First-principles data

Compound	Symmetry	Case	Method	Remark	Binding energy to the dislocation (positive if they attract, charge +1) [eV]
SiC	F-43m	Nb on Si's site at the perfect screw dislocation, Burgers vector 1/2⟨110⟩, line along ⟨110⟩, core structure: glide set, reconstructed with a double period, one defect per 12.3 Å of line	r2SCAN meta-GGA	this method missed its lab check in Si	1.25